First-principles data

Within LAK on r2SCAN geometries, a Ga atom (bonded to 4 O at 1.81 to 1.86 Å) in a-InGaO (In:Ga = 1:5) (no defects, quench #5) (remark: such values missed their lab check; a learned potential made the glass; the sign means little, as η is near 1) is found to have a quadrupole coupling C_Q of ⁷¹Ga of -20.4 MHz.
Within LAK on r2SCAN geometries, a Ga atom (neighbours O at 1.88, 1.92, 1.93, 1.94 and 1.97 Å; nearest metal Ga at 2.79 Å; 2.29 Å from the defect) at interstitial H (charge +1; as a hydroxyl; nearest metals Ga at 2.3 Å, Ga at 2.3 Å, Ga at 2.5 Å, Ga at 3.3 Å and Ga at 3.3 Å) in a-GaZnO (Ga:Zn = 5:1) (remark: such values missed their lab check; a learned potential made the glass) is found to have a quadrupole coupling C_Q of ⁷¹Ga of 24.7 MHz and a field-gradient asymmetry η of 0.48.
Within r2SCAN with semicore states, a Ga atom (bonded to 4 O at 1.83 to 1.87 Å) (the higher in coupling of 2 such) in amorphous indium gallium zinc oxide with an atomic ratio of In:Ga:Zn = 1:4:1 (no defects, quench #8) (remark: such values missed their lab check; a learned potential made the glass) is found to have a quadrupole coupling C_Q of ⁷¹Ga of 17.9 MHz.
Within LAK on r2SCAN geometries, a Ga atom (bonded to 4 O; to 5 O without the defect; 3.47 Å from the defect) at an O vacancy (charge +2; the missing O was bonded to 3 Ga; nearest metals Ga at 1.9 Å, Ga at 1.9 Å, Ga at 2.0 Å, Ga at 3.1 Å and Ga at 3.2 Å) in amorphous Ga2O3 (remark: such values missed their lab check; a learned potential made the glass) is found to have a quadrupole coupling C_Q of ⁷¹Ga of 26.7 MHz.
A Ga atom (bonded to 4 O; 3.42 Å from the defect) at an O vacancy with one H 2.8 Å away (charge -1; as H on metal; the missing O was bonded to 2 Ga and 1 Zn; the metals nearest to the vacant site are Ga at 1.5 Å, Ga at 1.5 Å, Zn at 2.6 Å, Ga at 3.5 Å and Zn at 3.5 Å) in amorphous Ga-Zn oxide (Ga:Zn = 2:1) was studied in LAK on r2SCAN geometries (remark: such values missed their lab check; a learned potential made the glass; metals trap two of the electrons), where its quadrupole coupling C_Q of ⁷¹Ga equals -20.9 MHz.
A Ga atom (bonded to 4 O; 2.77 Å from the defect) at interstitial H (charge -1; as H on metal; nearest metals Ga at 1.5 Å, Ga at 2.8 Å, Ga at 3.0 Å, Ga at 3.3 Å and In at 3.4 Å) in a-InGaO (In:Ga = 1:2) was studied in LAK on r2SCAN geometries (remark: such values missed their lab check; a learned potential made the glass; usually not the lowest form at this charge), where its quadrupole coupling C_Q of ⁷¹Ga equals 20.1 MHz.